[LAK ΔSCF on r2SCAN geometries] amorphous InGaZnO4 cooled from the melt at 3 K/ps, In atom (neighbours O at 2.12, 2.12, 2.27, 2.40 and 2.46 Å; H at 1.75 Å; nearest metal In at 3.23 Å; 1.75 Å from the defect) at an O vacancy holding one H (charge -1; as H on metal; the missing O was bonded to 2 In and 1 Ga; nearest metals Ga at 1.5 Å, In at 1.8 Å, In at 2.3 Å, Zn at 3.1 Å and Zn at 3.2 Å) (remark: not checked against measurements; a learned potential made the glass; it may ionize in a larger cell; metals trap two of the electrons, and in HSE06 such forms are almost never as stable as charge +1; without the cell's charged background, about 0.2 eV higher per unit of positive charge): ΔBE(In 3d) relative to the In mean in the defect-free film = -0.57 eV
[LAK ΔSCF on r2SCAN geometries] amorphous In2O3, In atom (neighbours O at 2.11, 2.13, 2.16, 2.17 and 2.30 Å; H at 1.89 Å; nearest metal In at 3.16 Å; 1.89 Å from the defect) at interstitial H (charge -1; as H on metal; nearest metals In at 1.9 Å, In at 2.0 Å, In at 2.9 Å, In at 3.1 Å and In at 3.1 Å) (remark: not checked against measurements; a learned potential made the glass; usually not the lowest form at this charge; without the cell's charged background, about 0.2 eV higher per unit of positive charge): ΔBE(In 3d) relative to the In mean in the defect-free film = -0.31 eV